* a-Si3N4 with 4.3 NH2/nm² and 4.3 NH/nm², surface N atom (bonded to H and 2 Si; 3.5 Å below the adsorbate-free surface's top heavy atom) beside reacted MoF6 (split into F5Mo (on N) and F (on Si)), coverage 0.86 per nm²: r2SCAN on r2SCAN+rVV10 geometries (remark: one small patch, and a learned potential made the glass; the surface is metastable, as it has a lower form; other products may be lower) ground-state Bader charge of N -1.93 e, Bader charge on N in the core-hole state, including the charge of the hole -1.56 e